{"formula": "BeCdSn2P4", "sg": "I-4, no. 82", "xc": "the study of doping limits (r2SCAN, against HSE06's band edges)", "n-type Fermi-level pinning position below the conduction band edge [eV]": 0.14, "p-type doping limit above the VBM [eV]": 0.22}
{"formula": "PdPS", "sg": "Pbcn, no. 60", "xc": "the study of doping limits (r2SCAN+rVV10, against HSE06's band edges)", "n-type Fermi-level pinning position below the conduction band edge [eV]": -0.54, "p-type doping limit above the VBM [eV]": -0.16}
{"formula": "Al4C2SeS", "sg": "I-4", "xc": "the study of doping limits (r2SCAN, against HSE06's band edges)", "n-type Fermi-level pinning position below the conduction band edge [eV]": -0.89, "p-type doping limit above the VBM [eV]": 1.12, "lesser of the p-type doping limit above E_V and the n-type doping limit below E_C [eV]": -0.89}
{"formula": "Mg2Si5N8", "sg": "Cc, no. 9", "xc": "the study of doping limits (r2SCAN, against HSE06's band edges)", "n-type Fermi-level pinning position below the conduction band edge [eV]": 1.00, "p-type doping limit above the VBM [eV]": 0.89, "lesser of the p-type doping limit above E_V and the n-type doping limit below E_C [eV]": 0.89}
{"formula": "Ba2InNbO6", "sg": "Fm-3m, no. 225", "xc": "the study of doping limits (r2SCAN, against HSE06's band edges)", "n-type Fermi-level pinning position below the conduction band edge [eV]": 1.21, "p-type doping limit above the VBM [eV]": 1.09}
{"formula": "Cu2CdGeTeS3", "sg": "Cm, no. 8", "xc": "the study of doping limits (r2SCAN, against HSE06's band edges)", "n-type Fermi-level pinning position below the conduction band edge [eV]": 0.45, "p-type doping limit above the VBM [eV]": 0.14, "lesser of the p-type doping limit above E_V and the n-type doping limit below E_C [eV]": 0.14}
{"formula": "RbYZnTe3", "sg": "Cmcm", "xc": "the study of doping limits (r2SCAN, against HSE06's band edges)", "n-type Fermi-level pinning position below the conduction band edge [eV]": 0.38}
{"formula": "Ba2ZnSe3", "sg": "Pnma, no. 62", "xc": "the study of doping limits (r2SCAN, against HSE06's band edges)", "n-type Fermi-level pinning position below the conduction band edge [eV]": 0.37, "p-type doping limit above the VBM [eV]": -0.06, "larger of the n-type and p-type doping limits [eV]": 0.37}
{"formula": "Sb2Te2S", "sg": "Pnma, no. 62", "xc": "the study of doping limits (r2SCAN+rVV10, against HSE06's band edges)", "n-type Fermi-level pinning position below the conduction band edge [eV]": 0.18, "p-type doping limit above the VBM [eV]": -0.14, "larger of the n-type and p-type doping limits [eV]": 0.18}
{"formula": "DyHI2", "sg": "P63/mmc", "xc": "the study of doping limits (r2SCAN+rVV10, against HSE06's band edges)", "n-type Fermi-level pinning position below the conduction band edge [eV]": 0.03, "p-type doping limit above the VBM [eV]": 1.71}
{"formula": "Ra2AuScO4", "sg": "P4/mmm", "xc": "the study of doping limits (r2SCAN, against HSE06's band edges)", "n-type Fermi-level pinning position below the conduction band edge [eV]": 0.333, "p-type doping limit above the VBM [eV]": 0.53}
{"formula": "Cu2MgSiTeSe3", "sg": "Cm, no. 8", "xc": "the study of doping limits (r2SCAN, against HSE06's band edges)", "n-type Fermi-level pinning position below the conduction band edge [eV]": 1.212, "p-type doping limit above the VBM [eV]": -0.15}
{"formula": "Ga7BN8", "sg": "Cm", "xc": "the study of doping limits (r2SCAN, against HSE06's band edges)", "n-type Fermi-level pinning position below the conduction band edge [eV]": 0.80, "p-type doping limit above the VBM [eV]": 1.13, "larger of the n-type and p-type doping limits [eV]": 1.13}
{"formula": "Ca11Si9As16", "sg": "P1, no. 1", "xc": "the study of doping limits (r2SCAN, against HSE06's band edges)", "n-type Fermi-level pinning position below the conduction band edge [eV]": 1.792, "p-type doping limit above the VBM [eV]": 0.45}
{"formula": "NaBS2", "sg": "R-3c", "xc": "the study of doping limits (r2SCAN+rVV10, against HSE06's band edges)", "n-type Fermi-level pinning position below the conduction band edge [eV]": 1.11}
{"formula": "AgSb2S3Cl", "sg": "P2_1/m, no. 11", "xc": "the study of doping limits (r2SCAN, against HSE06's band edges)", "n-type Fermi-level pinning position below the conduction band edge [eV]": 0.716}
{"formula": "BaTiN2", "sg": "P4/nmm, no. 129", "xc": "the study of doping limits (r2SCAN, against HSE06's band edges)", "n-type Fermi-level pinning position below the conduction band edge [eV]": -1.03, "p-type doping limit above the VBM [eV]": 0.39}
{"formula": "CdZn4Te5", "sg": "P3m1", "xc": "the study of doping limits (r2SCAN+rVV10, against HSE06's band edges)", "n-type Fermi-level pinning position below the conduction band edge [eV]": 0.453}
{"formula": "stannite Ag2ZnSnS4", "xc": "the study of doping limits (r2SCAN, against HSE06's band edges)", "n-type Fermi-level pinning position below the conduction band edge [eV]": 0.215, "p-type doping limit above the VBM [eV]": 0.06}
{"formula": "Ag2CdSnSeS3", "sg": "Cm, no. 8", "xc": "the study of doping limits (r2SCAN+rVV10, against HSE06's band edges)", "n-type Fermi-level pinning position below the conduction band edge [eV]": 0.085, "p-type doping limit above the VBM [eV]": 0.37}
{"formula": "TlSmTe2", "sg": "R-3m", "xc": "the study of doping limits (r2SCAN+rVV10, against HSE06's band edges)", "n-type Fermi-level pinning position below the conduction band edge [eV]": 0.16, "p-type doping limit above the VBM [eV]": -0.87, "lesser of the p-type doping limit above E_V and the n-type doping limit below E_C [eV]": -0.87}
{"formula": "Sc3InS6", "sg": "R3", "xc": "the study of doping limits (r2SCAN, against HSE06's band edges)", "n-type Fermi-level pinning position below the conduction band edge [eV]": 0.10, "p-type doping limit above the VBM [eV]": 0.70}
{"formula": "NaTlTe", "sg": "P4/nmm, no. 129", "xc": "the study of doping limits (r2SCAN+rVV10, against HSE06's band edges)", "n-type Fermi-level pinning position below the conduction band edge [eV]": 0.464, "p-type doping limit above the VBM [eV]": 0.29}
{"formula": "Cu2CdGeTe3S", "sg": "Cm, no. 8", "xc": "the study of doping limits (r2SCAN+rVV10, against HSE06's band edges)", "n-type Fermi-level pinning position below the conduction band edge [eV]": 0.32, "p-type doping limit above the VBM [eV]": -0.14, "lesser of the p-type doping limit above E_V and the n-type doping limit below E_C [eV]": -0.14}